crystal; symmetry; method; result
ZnSc2Zr; P4/mmm; PET-MAD-S 1.6 (machine-learned potential); "elastic stiffness coefficient c44 51.73 GPa; Voigt-Reuss-Hill Poisson ratio ν_VRH 0.274; longitudinal sound velocity vl (polycrystalline) 4.839 km/s; aggregate shear-wave velocity VS 2.702 km/s; Debye temperature from elastic constants 322.4 K"
CdHgZn4Se2Te4; C2; ωB97X; theoretical electronic band gap 5.5 eV